Cd₂ZnMgO₄ (space group Amm2)
functional: DFT (LDA)
remark: doubtful: it includes the strain energy of another functional's geometry
energy of mixing from MgZn3O4 and MgCd3O4 in the Amm2 structure: 3.487 meV/atom